We ran rMS-RPBEl on the (100) surface of Cs2SnBrI3 in Immm (14.4 Å film) (remark: doubtful: it includes the strain energy of another functional's geometry) and found that its surface energy per unit area is 0.03 J m⁻².